Calculated properties

harmonic transition-state theory on RPBE//rev-vdW-DF2 predicts that the reaction NH3* → NH2* + H* on Ru(0001) precovered with 2.0 tmm per nm² (1.02 nm² cell, tmm: trimethylenemethane) (remark: any barrier to entering the layer is left out) has a log10 of the probability of reaction per impinging gas molecule at 300 °C, provided the layer does not block it of -10.6.